Simulation summary

| crystal | space group | theory | G_Hill [GPa] | isotropic Young's modulus in the Voigt–Reuss–Hill (VRH) scheme [GPa] |
|---|---|---|---|---|
| Sn2Ge2Se3Te3 | Cm | PET-OMat-S (machine-learned potential) | 7.41 | 20.34 |